Q: What does DFT (r2SCAN) give for Ta substituting for Ca in CaCu5 (P6/mmm) (16.7% Ta)?
A: The a-axis lattice constant is 4.991 Å, the lattice parameter c is 4.022 Å, the average distance from the dopant site to its 18 nearest neighbors is 3.019 Å and the volume change per atom is -2.325 %.

Q: What does r²SCAN+D3(BJ) give for monoclinic Bi2 S1 Sb2 Te5 (Pm, #6)?
A: The a-axis lattice constant is 7.408 Å, the b lattice parameter is 4.282 Å and the lattice parameter c is 10.63 Å.

Task: estimate the DFT-PBE result for Sn replacing Ga in CuAu-I ordered InGaAs2 (P-4m2, #115) (1 in 8).
Answer: a-axis lattice constant 4.249 Å, lattice parameter c 6.028 Å, average distance from the dopant site to its 4 nearest neighbors 2.699 Å and volume change per atom 2.152 %

Task: estimate the DFT-PBEsol result for Co replacing Mn in monoclinic Li1 Mn1 O2 (P2/c, #13) (1 in 8).
Answer: a-axis lattice constant 2.777 Å, b lattice parameter 5.692 Å, lattice parameter c 5.235 Å, average distance from the dopant site to its 4 nearest neighbors 1.912 Å and volume change per atom -2.200 %

Task: estimate the DFT (r2SCAN) result for a free-standing 2D crystal of Se1 Te1 W1.
Answer: a-axis lattice constant 3.433 Å, b lattice parameter 5.923 Å and geometric thickness (center to center of the outermost atoms) 3.751 Å

Q: What does DFT-PBEsol give for B replacing C (site 3 of 3) in monoclinic C3 Ge1 Si4 (Pm, #6) (8.33% B)?
A: The a-axis lattice constant is 5.460 Å, the b lattice parameter is 3.175 Å, the lattice parameter c is 5.804 Å, the average distance from the dopant site to its 4 nearest neighbors is 1.959 Å and the volume change per atom is 0.898 %.

Q: What does DFT-PBEsol give for Ge substituting for Sb in La2Sb (I4/mmm) (under +1.6% of biaxial strain in the (001) plane, 25% Ge)?
A: The a-axis lattice constant is 4.646 Å, the lattice parameter c is 17.51 Å, the average distance from the dopant site to its 9 nearest neighbors is 3.272 Å and the volume change per atom is -1.775 %.

Q: What does DFT-PBE give for C replacing N (next to 2 Hf, 2 Ti and 2 Zr) in orthorhombic Hf1 N4 Ti1 Zr2 (Cmmm, #65) (12.5% C)?
A: The a-axis lattice constant is 6.391 Å, the b lattice parameter is 9.060 Å, the lattice parameter c is 3.207 Å, the average distance from the dopant site to its 6 nearest neighbors is 2.231 Å and the volume change per atom is 0.868 %.

Q: What does DFT-PBE give for monoclinic Al3 In1 N8 Sc4 (C2/m, #12)?
A: The a-axis lattice constant is 13.68 Å, the b lattice parameter is 3.078 Å and the lattice parameter c is 10.30 Å.

Q: What does DFT (r2SCAN) give for S replacing F in cubic Ca1 F2 (Fm-3m, #225) (1 in 16)?
A: The a-axis lattice constant is 5.573 Å, the average distance from the dopant site to its 4 nearest neighbors is 2.581 Å and the volume change per atom is 6.863 %.

Q: What does DFT-PBEsol give for tetragonal Mo4 N5 Y1 (P4/mmm, #123)?
A: The a-axis lattice constant is 7.308 Å and the lattice parameter c is 3.268 Å.

Q: What does DFT-PBEsol give for a (110)-oriented slab of Au1 Pd1 (about 10 Å thick ({100} on the underlying cubic axes))?
A: The a-axis lattice constant is 3.964 Å, the b lattice parameter is 3.981 Å, the mean distance to the closest neighbouring atom is 2.788 Å and the geometric thickness (center to center of the outermost atoms) is 7.984 Å.

Task: estimate the DFT-PBE result for tetragonal AgInSe2.
Answer: a-axis lattice constant 6.195 Å, lattice parameter c 12.07 Å, density 5.458 g/cm³, mean distance to the closest neighbouring atom 2.653 Å and mean interatomic distance between silver and its 4 nearest neighbouring atoms 2.673 Å
As measured, AgInSe2 (I-42d) has a = 6.1, c = 11.645 Å (chalcopyrite, X-ray diffraction) and a density of 5.81 g/cm³ (chalcopyrite, X-ray).

Q: What does r²SCAN+rVV10 give for Mo4SSe3Te4 (Pm)?
A: The a-axis lattice constant is 5.902 Å, the b lattice parameter is 3.408 Å and the lattice parameter c is 13.61 Å.

Q: What does DFT-PBE give for Mn substituting for Cd in CdS (I-4m2) (under +2% of biaxial strain in the (001) plane, 6.25% Mn)?
A: The a-axis lattice constant is 4.275 Å, the lattice parameter c is 5.698 Å, the average distance from the dopant site to its 4 nearest neighbors is 2.438 Å and the volume change per atom is -1.006 %.

Q: What does PBE+D3(BJ) give for P replacing S (site 3 of 4) in trigonal S2 Se2 Ti1 Zr1 (P3m1, #156) (1 in 12)?
A: The a-axis lattice constant is 3.556 Å, the lattice parameter c is 22.85 Å, the average distance from the dopant site to its 3 nearest neighbors is 2.575 Å and the volume change per atom is -1.269 %.